[r2SCAN+rVV10] SiO2 (amorphous, surface OH: 4.1 nm⁻²), band of the skeletal bend at N bonded to two C and Hf (mixed with the skeletal bend at Hf bonded to two N and two O; one mode per cell) at the reacting site before the step O-H* + (O)2Hf(NEtMe)2* → (O)3Hf(NEtMe)* + HNEtMe (earlier: Hf(NEtMe)4 binds at O-H and loses NEtMe as HNEtMe, then the grafted group loses NEtMe as HNEtMe to another O-H), 1.5 nm² surface cell (remark: one small patch, and a learned potential made the glass): participation of the named motion in the band = 40 %